Simulation summary

Q: What does r2SCAN+rVV10 give for the band of the O-H stretch of OH bonded to Hf (the 3rd highest in wavenumber of 3 such; one mode per cell) at the reacting site before the step Hf-O-H* + Hf(NMe2)4 → Hf-O-Hf(NMe2)3* + HNMe2 (earlier: HfCl4 binds at O-H and loses Cl as HCl, then H2O replaces the grafted group's Cl with OH, releasing HCl (three times)) on alpha-cristobalite SiO<sub>2</sub> (101) surface carrying 4.9 × 10¹⁴ single silanols/cm² (1.6 nm² surface cell)?
A: The average bond length for the stretching mode is 0.962 Å and the Cartesian IFC between the bonded atoms in the bond direction is 49.6 eV/Å².